| crystal | symmetry | functional | result |
|---|---|---|---|
| Ir2YSi2 (001) | No. 139 | PET-MAD | MLIP molecular adsorption energy of N2 (MLIP-relaxed structures) -1.25 eV; E_ads(dissociated N2, adjacent fragments, MLIP//MLIP) -2.20 eV |
| Ti4Hf7N12 | No. 166 | r²SCAN | heat of formation -1.8 eV atom⁻¹ |